DFT results

formula & method & remark & result \\
\hline
elementary step cyclo[C(CH3)CH2CH2CH2CH]* → cyclo[C(CH3)CH2CH2CHCH]* + H* on the Ru(0001) surface & harmonic transition-state theory on rev-vdW-DF2 & this method missed its lab check on barriers & log10 of the rate constant of the forward reaction in s⁻¹ at 200 °C 11.6; log10 of the rate constant of the forward reaction in s⁻¹ at 300 °C 11.9; log10 of the rate constant of the forward reaction in s⁻¹ at 400 °C 12.1; log10 of the site-normalized backward rate constant in s⁻¹ at unit coverages, 300 °C 7.0; common logarithm of the reaction probability per molecule striking the surface from the gas at 300 °C 0.0 \\
breakdown of COH already adsorbed on molybdenum (111) into OH* and adsorbed C & harmonic transition-state theory on r2SCAN+rVV10//rev-vdW-DF2 & the same calculation in rev-vdW-DF2 missed its lab check on barriers & log10 of the rate constant of the forward reaction in s⁻¹ at 200 °C 9.5; log10 of the rate constant of the forward reaction in s⁻¹ at 300 °C 10.1; log10 of the rate constant of the forward reaction in s⁻¹ at 400 °C 10.6; log10 of the site-normalized backward rate constant in s⁻¹ at unit coverages, 300 °C -2.3 \\